Formula & System & Functional & Remark & Adsorption energy (negative if bound) [eV] \\
\hline
BF3 adsorbed on Ru(0001), with a full layer of H in fcc hollows & coverage 0.99 per nm², intact & rev-vdW-DF2 & not checked against measurements & -0.18 \\
Si$_2$H$_6$ adsorbed on the clean AlN(10-10) surface & adsorbed as the whole molecule, 1.08 per square nanometre & RPBE-D3//r2SCAN+rVV10 & not checked against measurements; at best metastable, as a reacted form is lower in r2SCAN+rVV10 & -0.79 \\